First-principles data

(0 0 1) Ag1 Ge1 Zr1 surface in I4/mmm, no. 139, 7.2 Å film
functional: PBEsol
DOS near E_F (about ±0.2 eV): 0.373 states/eV per atom

Fe3Ni2 in C2/m
functional: WC
DOS near E_F (about ±0.2 eV): 0.830 states/eV per atom
spin polarization ratio near the Fermi energy: -58.29 %
largest local magnetic moment (spin contribution): 2.653 μB
experiment: Fe0.6Ni0.4 (alloy, Fm-3m): ordered moment 2.44 μB (polycrystal, for Fe, 298 K, disordered, neutron scattering)